DFT results

| crystal | symmetry | theory | result |
|---|---|---|---|
| orthorhombic Y2NiGe6 | Cmmm, #65 | r²SCAN | 4d-projected electron count per Y site in the occupied bands 2.2; Y 4d-band center vs. E_F (occupied states) -2.68 eV; 3d-projected electron count per Ni site in the occupied bands 8.8; Ni 3d-band center vs. E_F (occupied states) -2.66 eV; 4s-projected electron count per Ge site in the occupied bands 1.4; Ge 4s-band center vs. E_F (occupied states) -8.60 eV |
| orthorhombic YbAuAl | Pnma, #62 | r²SCAN | Drude plasma frequency 3.14 eV; root-mean-square Fermi velocity 3.27 ×10⁵ m/s; resistivity–mean free path product (ρλ) 17.6 ×10⁻¹⁶ Ω m²; smallest intraband plasma frequency 2.68 eV; maximum plasma frequency 3.62 eV; ρ_0λ along the best axis 13.4 ×10⁻¹⁶ Ω m² |
| orthorhombic YFeB14 | Imma, #74 | r²SCAN | product of resistivity and electron mean free path along the least favourable axis 96.8 ×10⁻¹⁶ Ω m² |
| II-Ni4Nb2O9 | - | r²SCAN+U | density-of-states mass of conduction electrons 4.5 m_e; N_C (300 K) 2.4e+20 cm⁻³; gap to the next-higher conduction band in the same spin channel 0.00 eV; E_CBM(opposite spin) − E_CBM 0.26 eV; hole effective mass m_h* 5.4 m_e; m_h* (DOS) 5.5 m_e |
| orthorhombic Bi2CuAlS5 | Cmc2_1, #36 | r²SCAN | density-of-states mass of conduction electrons 2.6 m_e; N_C (300 K) 1.1e+20 cm⁻³; energy distance from the lowest conduction band to the next 0.00 eV; hole effective mass m_h* 0.99 m_e; m_h* (DOS) 1.8 m_e; VB effective density of states at 300 K 6e+19 cm⁻³ |
| orthorhombic AgGaSn | Imm2, #44 | r²SCAN | formation energy from the elements 0.09 eV atom⁻¹ |
| tetragonal ScIr4Ge2 | P4_2/mnm, #136 | r²SCAN | 4p-projected electron count per Ge site in the occupied bands 2.9; Ge 4p-band center vs. E_F (occupied states) -4.90 eV |
| BaIr2Ga5 | Immm | r²SCAN | compression modulus 46 GPa |
| ZrRh4Zn2Al | P4/mmm | r²SCAN | 4d-projected electron count per Zr site in the occupied bands 3.0; Zr 4d-band center vs. E_F (occupied states) -3.08 eV; 4d-projected electron count per Rh site in the occupied bands 8.5; Rh 4d-band center vs. E_F (occupied states) -2.58 eV; 3d-projected electron count per Zn site in the occupied bands 10; Zn 3d-band center vs. E_F (occupied states) -7.06 eV |
| triclinic Ag6MgMo10O33 | P1, #1 | r²SCAN+U | density-of-states mass of conduction electrons 9.0 m_e; N_C (300 K) 6.8e+20 cm⁻³; gap to the next-higher conduction band in the same spin channel 0.00 eV; m_h* (DOS) 13 m_e; VB effective density of states at 300 K 1.1e+21 cm⁻³; spacing between the uppermost valence band and the next one of like spin 0.03 eV |
| monoclinic MgZr2Au6 | C2/m, #12 | r²SCAN | computed band-gap energy (incl. SOC) 0.00 eV |
| tetragonal ZrPd6Ag | P4/mmm, #123 | r²SCAN | mean Zr Bader volume 12.2 Å³; mean Pd Bader volume 16.4 Å³; mean Ag Bader volume 15.4 Å³ |